Task: estimate the r2SCAN result for polar orthorhombic (Pca21) HfO2 with La on 6.25% of the cation sites, Ce on 3.12% of the cation sites and compensating vacancies on 1.56% of the O sites (stress-free, one quasi-random Hf29La2CeO63 cell, uniform polarization reversal with the polar and spacer layers swapping roles) (remark: not checked against measurements).
Answer: energy of the reversed state relative to the start, with the dopants left in place 17.2 meV per formula unit and spontaneous polarization (half the charge switched along c) 43.7 μC/cm²

Q: What does r2SCAN+rVV10//rev-vdW-DF2 give for O atom transfer from adsorbed WO2F to the Si-terminated (112) surface of tetragonal WSi2, leaving WOF* (remark: the same calculation in rev-vdW-DF2 missed its lab check; the saddle has no imaginary mode on a rigid slab; the surface itself rearranges; the barrier may be too low, as DFT didn't follow the whole path)?
A: The activation barrier from the adsorbed reactant is 1.24 eV.

Q: What does r2SCAN+rVV10 give for zinc- and germanium-codoped wurtzite GaN, with 8.33% and 8.33% of cation sites occupied, respectively (relaxed lattice parameters and positions (zero stress), one Ga40Zn4Ge4N48 SQS, no configurational averaging)?
A: The effective coordination number of Ga is 3.9, the mean bond length of Ga is 1.941 Å, the effective coordination number of Zn is 4.0, the mean bond length of Zn is 2.014 Å, the effective coordination number of Ge is 4.0 and the mean bond length of Ge is 1.882 Å.

Q: What does HSE06 give for a Ge_N center in wurtzite AlN (spin-polarized, total moment 1 μB at charge state +4 and 2 μB at charge state +3) (remark: one charge is never the lowest (negative U); an unsure charge correction; such values missed their lab check)?
A: The relaxation energy (charge +4, from the geometry of charge +3) is 0.95 eV, the Huang Rhys factor (charge +4, from the geometry of charge +3) is 36, the effective phonon energy (charge +4, along the +4/+3 configuration coordinate) is 22 meV, the relaxation energy (charge +3, from the geometry of charge +4) is 1.84 eV, the Huang Rhys factor (charge +3, from the geometry of charge +4) is 69 and the effective phonon energy (charge +3, along the +4/+3 configuration coordinate) is 24 meV.